First-principles data

Calculations on C at the asymmetric 52.2° grain boundary (3 -4 0)/(2 -11 10) (Σ75) in CsCl-type NiAl (lowest arrangement found, 4.88 solute atoms per nm²) with r²SCAN (remark: not checked against measurements; the solute changed the boundary's structure; a lower structure may exist) yield a mean energy change per solute atom on segregation from its lowest-energy site in bulk NiAl (negative if trapped) of -2.00 eV.